Relaxed structures from a DFT study of Cd on Zn's site at the Te core of the 30° Shockley partial in ZnTe (F-43m)

They can include metastable forms and reference structures, such as a clean host or a free molecule. Learned potentials proposed many of the starting structures, and made any amorphous part.

The host after the guest has left (288 Te and 288 Zn atoms), relaxed in r2SCAN:
576
Lattice="23.1802 -21.2111 1.0321 21.8721 21.2111 -1.1864 0 0 17.2967" pbc="T T T"
Te 11.878 10.12 -0.569
Zn 14.385 10.99 -0.455
Zn 29.391 11.082 -0.524
Te 29.393 13.704 -0.484
Te 16.923 6.586 -0.392
Zn 19.417 7.474 -0.352
Zn 26.925 7.537 -0.41
Te 19.408 10.129 -0.384
Te 26.909 10.17 -0.43
Zn 21.905 11.022 -0.377
Te 14.414 13.661 -0.446
Te 21.922 13.671 -0.354
Zn 16.927 14.534 -0.369
Zn 24.421 14.573 -0.382
Zn 24.514 3.986 -0.265
Te 24.452 6.627 -0.349
Te 24.462 17.216 -0.308
Zn 19.504 18.093 -0.266
Zn 22.235 0.443 -0.064
Zn 29.674 0.514 -0.067
Te 19.776 -0.451 -0.042
Te 27.246 -0.446 -0.049
Te 24.945 -3.97 0.127
Zn 19.904 -3.093 0.118
Zn 14.739 0.37 0.053
Te 17.435 -3.981 0.185
Zn 27.435 -3.099 0.155
Te 32.583 -3.909 0.28
Te 15.019 -7.522 0.361
Zn 32.566 -6.606 0.374
Zn 12.499 -3.092 0.43
Zn 10.023 -6.634 0.601
Zn 35.122 -3.136 0.648
Te 10.02 -4.024 0.688
Te 40.164 -4.017 0.74
Zn 5.094 -3.085 0.822
Te 42.816 -0.459 0.899
Te 5.169 -0.435 0.946
Te 35.361 -0.446 0.942
Zn 2.722 0.467 1.031
Zn 40.358 0.455 0.955
Zn 10.349 0.355 1.101
Te 40.549 3.098 1.176
Zn 5.503 3.986 1.28
Zn 35.69 4.108 1.33
Te 10.591 3.024 1.441
Te 35.677 6.715 1.405
Zn 33.171 0.74 1.541
Zn 8.098 7.479 1.479
Te 33.18 3.298 1.596
Zn 30.653 7.596 1.611
Te 30.651 10.211 1.622
Zn 13.142 3.843 1.704
Te 13.128 6.538 1.664
Te 28.192 6.658 1.747
Te 15.64 10.106 1.717
Zn 25.652 11.049 1.74
Zn 28.156 14.592 1.696
Zn 28.225 4.029 1.822
Te 20.696 6.608 1.819
Zn 15.63 7.434 1.754
Zn 23.181 7.502 1.81
Te 23.162 10.146 1.783
Zn 18.142 10.994 1.774
Te 18.171 13.654 1.794
Te 25.66 13.686 1.769
Zn 20.676 14.547 1.814
Te 18.281 3.066 1.877
Te 25.783 3.093 1.907
Zn 20.758 3.959 1.903
Te 20.728 17.199 1.887
Zn 23.236 18.108 1.868
Te 23.511 -0.447 2.114
Te 30.973 -0.433 2.123
Zn 18.498 0.421 2.107
Zn 25.969 0.456 2.091
Te 16.056 -0.472 2.202
Te 26.144 -18.096 2.278
Zn 21.184 -17.205 2.308
Te 21.18 -3.974 2.289
Te 28.737 -3.962 2.343
Zn 23.659 -3.092 2.272
Te 21.251 -14.561 2.389
Te 28.748 -14.566 2.4
Zn 23.759 -13.674 2.371
Te 23.777 -11.023 2.398
Zn 18.786 -10.133 2.437
Zn 26.282 -10.15 2.416
Te 18.756 -7.499 2.421
Te 26.273 -7.492 2.385
Zn 21.243 -6.616 2.37
Zn 28.776 -6.632 2.436
Zn 16.168 -3.107 2.351
Zn 31.243 -3.113 2.391
Zn 16.311 -13.643 2.478
Te 31.297 -11.056 2.503
Te 16.294 -11.02 2.518
Zn 13.775 -6.657 2.542
Te 13.734 -4.055 2.542
Zn 33.808 -10.192 2.608
Te 33.823 -7.506 2.559
Zn 11.282 -10.138 2.683
Te 11.276 -7.525 2.734
Zn 36.343 -6.671 2.742
Te 36.394 -3.996 2.812
Zn 8.814 -3.088 2.881
Zn 38.931 -3.128 2.907
Te 6.309 -3.991 2.96
Te 8.87 -0.466 3.106
Te 39.09 -0.464 3.101
Zn 6.446 0.447 3.109
Zn 36.663 0.511 3.128
Zn 44.066 0.457 3.077
Te 1.47 -0.447 3.177
Te 6.75 3.094 3.436
Zn 39.354 4.019 3.354
Te 36.847 3.131 3.464
Zn 9.328 3.892 3.6
Te 9.345 6.575 3.65
Zn 34.427 7.589 3.591
Zn 31.884 4.14 3.778
Te 31.923 6.741 3.757
Zn 11.865 7.429 3.806
Te 11.877 10.116 3.756
Zn 29.389 11.077 3.799
Te 29.39 13.697 3.84
Te 14.483 3.009 3.922
Te 16.921 6.582 3.931
Zn 26.924 7.534 3.913
Te 19.406 10.126 3.94
Te 26.906 10.167 3.894
Zn 14.384 10.987 3.869
Zn 21.902 11.02 3.946
Te 14.413 13.659 3.878
Zn 24.418 14.57 3.941
Te 29.489 3.131 3.991
Zn 16.962 3.921 4.01
Te 24.451 6.625 3.974
Zn 19.414 7.472 3.972
Te 21.919 13.668 3.97
Zn 16.926 14.533 3.956
Te 24.457 17.211 4.013
Te 22.047 3.083 4.081
Zn 24.512 3.985 4.058
Zn 19.504 18.092 4.06
Te 12.367 -0.607 4.17
Te 19.786 -0.454 4.282
Te 27.244 -0.446 4.275
Zn 22.242 0.443 4.26
Zn 29.673 0.514 4.257
Zn 19.91 -3.094 4.446
Zn 14.726 0.362 4.367
Te 22.399 -18.106 4.461
Zn 24.919 -17.209 4.451
Te 24.995 -14.557 4.529
Te 22.505 -7.495 4.536
Zn 24.999 -6.621 4.536
Te 17.444 -3.989 4.516
Te 24.943 -3.969 4.451
Zn 27.433 -3.097 4.478
Te 17.522 -14.558 4.626
Zn 20.023 -13.667 4.56
Zn 27.514 -13.688 4.566
Te 20.028 -11.025 4.593
Te 27.538 -11.026 4.584
Zn 22.525 -10.142 4.56
Te 30.058 -7.494 4.613
Zn 17.497 -6.62 4.59
Te 32.583 -3.912 4.603
Zn 15.044 -10.151 4.697
Zn 30.054 -10.173 4.66
Te 15.023 -7.533 4.699
Zn 32.565 -6.61 4.697
Zn 12.493 -3.106 4.736
Te 12.54 -11.007 4.828
Zn 10.021 -6.644 4.917
Te 10.018 -4.041 5
Zn 35.122 -3.138 4.972
Te 40.164 -4.018 5.065
Zn 5.09 -3.091 5.141
Te 42.815 -0.46 5.229
Te 5.168 -0.445 5.25
Te 35.36 -0.447 5.266
Zn 2.728 0.465 5.348
Zn 40.358 0.454 5.281
Zn 10.264 0.287 5.415
Te 40.548 3.097 5.501
Zn 5.525 3.972 5.612
Zn 35.69 4.107 5.655
Te 35.676 6.715 5.731
Te 10.601 2.975 5.763
Zn 8.116 7.443 5.823
Zn 33.171 0.74 5.866
Te 33.18 3.298 5.921
Zn 30.652 7.597 5.935
Te 30.651 10.213 5.947
Zn 13.141 3.825 6.032
Te 13.128 6.527 5.988
Te 15.64 10.104 6.041
Zn 28.148 14.587 6.018
Zn 28.224 4.03 6.146
Te 20.697 6.609 6.142
Te 28.192 6.659 6.071
Zn 15.627 7.431 6.078
Zn 23.182 7.501 6.133
Te 23.161 10.145 6.106
Zn 18.142 10.993 6.099
Zn 25.65 11.045 6.064
Te 18.171 13.654 6.118
Te 25.655 13.681 6.092
Zn 20.677 14.548 6.138
Te 18.284 3.069 6.199
Te 25.782 3.094 6.231
Zn 20.76 3.96 6.225
Te 20.731 17.199 6.212
Zn 23.242 18.109 6.192
Te 23.512 -0.446 6.441
Te 30.973 -0.433 6.447
Zn 18.511 0.426 6.426
Zn 25.97 0.457 6.417
Te 16.071 -0.473 6.508
Te 26.155 -18.099 6.603
Zn 21.182 -17.206 6.632
Te 21.183 -3.973 6.617
Zn 23.662 -3.091 6.598
Te 21.249 -14.561 6.713
Te 28.756 -14.578 6.728
Zn 23.756 -13.674 6.694
Te 23.775 -11.023 6.721
Zn 26.28 -10.148 6.737
Te 26.272 -7.491 6.707
Zn 21.244 -6.616 6.696
Te 28.736 -3.961 6.665
Zn 16.169 -3.106 6.672
Zn 31.243 -3.113 6.714
Zn 16.311 -13.645 6.805
Te 31.303 -11.08 6.833
Te 16.295 -11.023 6.849
Zn 18.787 -10.134 6.763
Te 18.758 -7.499 6.75
Zn 28.775 -6.629 6.755
Zn 33.805 -10.195 6.932
Te 33.822 -7.509 6.882
Zn 13.766 -6.653 6.869
Te 13.73 -4.047 6.863
Zn 11.28 -10.131 7.01
Te 11.269 -7.518 7.063
Zn 36.342 -6.673 7.066
Te 36.393 -3.997 7.136
Zn 8.781 -3.058 7.154
Zn 38.93 -3.129 7.231
Te 6.295 -4.002 7.28
Te 39.089 -0.464 7.427
Zn 6.501 0.398 7.39
Zn 44.076 0.455 7.402
Te 8.897 -0.497 7.473
Te 1.484 -0.446 7.503
Zn 36.663 0.511 7.452
Zn 39.354 4.017 7.679
Te 6.767 3.062 7.766
Te 36.846 3.131 7.789
Zn 9.363 3.784 7.946
Zn 34.428 7.591 7.915
Te 9.363 6.51 7.992
Zn 31.885 4.141 8.103
Te 31.924 6.743 8.082
Zn 11.861 7.426 8.124
Te 11.876 10.113 8.078
Zn 29.391 11.084 8.124
Zn 26.925 7.537 8.237
Te 26.909 10.17 8.218
Zn 14.383 10.987 8.192
Te 14.414 13.659 8.201
Te 29.395 13.705 8.163
Te 14.491 3.009 8.252
Te 29.489 3.132 8.315
Zn 16.965 3.925 8.331
Te 16.927 6.587 8.254
Te 24.452 6.627 8.298
Zn 19.42 7.475 8.295
Te 19.41 10.13 8.264
Zn 21.906 11.023 8.27
Te 21.923 13.672 8.294
Zn 16.927 14.533 8.28
Zn 24.423 14.574 8.265
Te 24.465 17.217 8.34
Te 22.048 3.085 8.405
Zn 24.514 3.987 8.382
Zn 19.506 18.092 8.384
Te 12.346 -0.557 8.495
Te 19.781 -0.45 8.61
Te 27.246 -0.445 8.6
Zn 22.24 0.444 8.587
Zn 29.674 0.515 8.582
Zn 14.741 0.34 8.657
Te 22.401 -18.107 8.783
Zn 24.921 -17.21 8.768
Te 24.993 -14.557 8.85
Te 17.442 -3.983 8.842
Te 24.945 -3.968 8.776
Zn 19.91 -3.092 8.771
Zn 27.435 -3.097 8.802
Zn 20.023 -13.668 8.885
Zn 27.511 -13.684 8.88
Te 20.029 -11.026 8.918
Te 27.536 -11.023 8.903
Zn 22.527 -10.143 8.884
Te 22.508 -7.496 8.861
Te 30.057 -7.489 8.932
Zn 17.497 -6.616 8.916
Zn 25.001 -6.621 8.86
Te 32.583 -3.911 8.927
Te 17.523 -14.56 8.952
Zn 30.052 -10.164 8.971
Zn 15.043 -10.144 9.024
Te 15.019 -7.524 9.027
Zn 32.566 -6.608 9.02
Zn 12.483 -3.078 9.031
Te 12.54 -11.004 9.153
Zn 10.021 -6.613 9.247
Te 10.003 -4.008 9.309
Zn 35.122 -3.138 9.296
Te 40.165 -4.017 9.389
Zn 5.098 -3.08 9.463
Te 42.819 -0.46 9.552
Te 5.2 -0.432 9.573
Te 35.36 -0.446 9.59
Zn 40.36 0.453 9.605
Zn 2.75 0.463 9.672
Te 40.55 3.096 9.825
Zn 5.518 3.981 9.907
Zn 35.69 4.108 9.978
Te 35.677 6.716 10.055
Zn 8.106 7.472 10.107
Zn 33.171 0.741 10.191
Te 10.687 2.973 10.182
Te 33.181 3.299 10.245
Te 13.151 6.574 10.312
Zn 30.654 7.6 10.26
Te 30.652 10.217 10.272
Zn 28.159 14.598 10.339
Zn 13.171 3.898 10.351
Te 28.193 6.661 10.395
Zn 15.651 7.455 10.4
Te 15.649 10.122 10.365
Te 23.166 10.15 10.431
Zn 18.152 11.004 10.422
Zn 25.655 11.053 10.388
Te 18.176 13.662 10.442
Te 25.664 13.691 10.417
Te 18.286 3.075 10.524
Zn 28.225 4.031 10.471
Te 20.7 6.612 10.467
Zn 23.184 7.506 10.458
Zn 20.682 14.553 10.462
Te 20.735 17.203 10.536
Zn 23.245 18.113 10.516
Zn 11.172 0.296 10.61
Te 25.783 3.096 10.555
Zn 20.764 3.963 10.55
Zn 25.97 0.459 10.741
Te 16.059 -0.467 10.832
Te 23.512 -0.445 10.765
Te 30.973 -0.432 10.771
Zn 18.506 0.433 10.754
Te 26.155 -18.098 10.923
Te 21.185 -3.973 10.94
Zn 23.663 -3.091 10.923
Zn 21.184 -17.206 10.955
Te 21.251 -14.562 11.037
Te 28.752 -14.568 11.041
Zn 23.758 -13.674 11.016
Te 23.777 -11.023 11.045
Te 26.273 -7.49 11.031
Zn 21.246 -6.616 11.02
Te 28.737 -3.96 10.989
Zn 16.175 -3.101 11.003
Zn 31.244 -3.112 11.038
Zn 16.311 -13.645 11.128
Te 31.3 -11.061 11.144
Zn 18.788 -10.134 11.087
Zn 26.281 -10.148 11.059
Te 18.76 -7.499 11.073
Zn 28.776 -6.629 11.078
Te 16.296 -11.022 11.171
Te 33.824 -7.505 11.206
Zn 13.762 -6.636 11.195
Te 13.722 -4.021 11.166
Zn 33.808 -10.191 11.253
Zn 11.281 -10.126 11.334
Te 11.269 -7.509 11.385
Zn 36.343 -6.671 11.389
Te 36.394 -3.995 11.46
Zn 8.813 -3.084 11.514
Te 6.31 -3.983 11.606
Zn 38.931 -3.128 11.555
Te 39.09 -0.464 11.75
Zn 6.446 0.495 11.733
Zn 44.08 0.456 11.724
Te 8.868 -0.457 11.754
Te 1.49 -0.443 11.824
Zn 36.663 0.511 11.775
Zn 39.355 4.017 12.002
Te 6.772 3.124 12.078
Te 36.847 3.131 12.112
Zn 9.361 3.936 12.241
Zn 34.428 7.592 12.239
Te 9.349 6.606 12.295
Zn 31.885 4.142 12.427
Te 31.924 6.744 12.405
Te 11.881 10.128 12.405
Zn 29.394 11.088 12.448
Zn 11.872 7.445 12.452
Te 26.911 10.174 12.543
Zn 14.389 10.995 12.518
Te 14.416 13.665 12.527
Te 29.396 13.711 12.489
Te 14.509 3.054 12.575
Te 29.49 3.133 12.639
Te 16.933 6.6 12.582
Te 24.454 6.629 12.623
Zn 19.427 7.483 12.622
Zn 26.927 7.54 12.562
Te 19.414 10.136 12.589
Zn 21.91 11.028 12.595
Te 21.927 13.676 12.619
Zn 16.93 14.536 12.605
Zn 24.426 14.578 12.59
Te 22.049 3.086 12.73
Zn 16.995 3.944 12.667
Zn 24.515 3.988 12.707
Te 24.47 17.222 12.664
Zn 19.507 18.094 12.708
Te 12.372 -0.491 12.935
Te 19.78 -0.45 12.932
Te 27.246 -0.445 12.924
Zn 22.239 0.446 12.91
Zn 29.674 0.515 12.906
Zn 14.804 0.431 12.986
Te 22.402 -18.106 13.106
Zn 24.921 -17.208 13.088
Te 24.946 -3.969 13.1
Zn 19.912 -3.091 13.093
Zn 27.435 -3.097 13.126
Te 24.995 -14.556 13.173
Zn 20.024 -13.668 13.208
Zn 27.512 -13.683 13.201
Te 20.031 -11.026 13.242
Te 27.537 -11.021 13.226
Zn 22.528 -10.143 13.208
Te 22.509 -7.496 13.185
Zn 17.499 -6.617 13.237
Zn 25.002 -6.621 13.184
Te 17.443 -3.984 13.165
Te 17.524 -14.56 13.274
Zn 30.052 -10.163 13.293
Zn 15.043 -10.141 13.343
Te 15.021 -7.52 13.342
Te 30.058 -7.487 13.256
Zn 32.566 -6.607 13.344
Te 32.583 -3.91 13.251
Zn 12.472 -3.097 13.327
Te 12.541 -11.002 13.475
Zn 10.026 -6.624 13.573
Zn 35.122 -3.137 13.619
Te 10.008 -4.006 13.658
Te 40.166 -4.015 13.713
Zn 5.103 -3.075 13.787
Te 42.819 -0.458 13.873
Te 5.203 -0.423 13.901
Te 35.36 -0.446 13.913
Zn 40.36 0.454 13.928
Zn 10.118 0.369 14.035
Zn 2.747 0.467 13.996
Te 40.55 3.097 14.149
Zn 5.511 3.991 14.238
Zn 35.691 4.107 14.302
Te 10.576 3.018 14.427
Te 35.678 6.715 14.377
Zn 8.097 7.49 14.445
Zn 33.171 0.741 14.513
Te 33.181 3.299 14.569
Te 13.126 6.533 14.638
Zn 30.654 7.6 14.583
Te 30.653 10.217 14.595
Zn 13.138 3.833 14.682
Te 28.193 6.661 14.719
Zn 15.629 7.435 14.727
Te 15.641 10.107 14.69
Zn 18.144 10.995 14.747
Zn 25.655 11.052 14.713
Te 25.663 13.691 14.742
Zn 28.157 14.597 14.668
Zn 28.225 4.031 14.795
Te 20.701 6.612 14.793
Zn 23.185 7.506 14.783
Te 23.166 10.15 14.756
Te 18.173 13.656 14.766
Zn 20.679 14.55 14.786
Zn 23.243 18.112 14.84
Te 18.291 3.072 14.855
Te 25.783 3.095 14.88
Zn 20.767 3.964 14.878
Te 20.733 17.202 14.86
Te 23.511 -0.446 15.089
Te 30.973 -0.433 15.095
Zn 18.499 0.426 15.075
Zn 25.969 0.458 15.065
Te 26.152 -18.094 15.246
Zn 23.662 -3.091 15.246
Te 16.049 -0.458 15.163
Zn 21.184 -17.206 15.278
Zn 23.758 -13.674 15.34
Zn 21.246 -6.616 15.343
Te 21.183 -3.973 15.264
Te 28.738 -3.961 15.314
Zn 16.16 -3.1 15.314
Te 21.251 -14.562 15.36
Te 28.75 -14.561 15.368
Te 23.778 -11.023 15.369
Zn 18.789 -10.134 15.41
Zn 26.282 -10.148 15.384
Te 18.759 -7.499 15.396
Te 26.274 -7.491 15.355
Zn 28.777 -6.629 15.403
Zn 31.244 -3.112 15.362
Zn 16.312 -13.644 15.451
Te 16.296 -11.021 15.491
Te 31.297 -11.047 15.473
Te 33.824 -7.501 15.531
Zn 13.767 -6.623 15.506
Te 13.71 -4.013 15.487
Zn 33.808 -10.185 15.58
Zn 11.283 -10.127 15.657
Te 11.275 -7.511 15.709
Zn 36.344 -6.668 15.715
Te 36.394 -3.994 15.785
Te 6.307 -3.983 15.933
Zn 8.809 -3.08 15.864
Zn 38.931 -3.127 15.879
Zn 44.076 0.457 16.047
Te 8.849 -0.46 16.15
Te 39.089 -0.463 16.073
Te 1.485 -0.443 16.145
Zn 6.428 0.458 16.094
Zn 36.662 0.512 16.099
Zn 39.355 4.018 16.326
Te 6.739 3.104 16.409
Te 36.847 3.132 16.437
Zn 9.31 3.912 16.565
Te 9.34 6.591 16.62
Zn 34.428 7.589 16.561
Te 31.924 6.743 16.729
Zn 31.884 4.141 16.75
Zn 11.864 7.435 16.775
Te 14.485 3.014 16.898
Te 29.489 3.132 16.963
Zn 16.967 3.926 16.986
Te 12.381 -0.599 17.113
Te 22.049 3.084 17.056
Te 22.401 -18.105 17.431
Zn 24.919 -17.207 17.415
Te 24.994 -14.556 17.499
Zn 20.025 -13.667 17.533
Zn 27.51 -13.681 17.531
Zn 22.528 -10.143 17.532
Te 22.508 -7.496 17.509
Zn 25.002 -6.623 17.509
Te 17.524 -14.559 17.598
Te 20.03 -11.026 17.566
Te 27.536 -11.02 17.554
Zn 30.05 -10.158 17.625
Te 30.057 -7.484 17.583
Zn 17.495 -6.614 17.559
Zn 15.043 -10.142 17.663
Te 12.541 -11.006 17.797
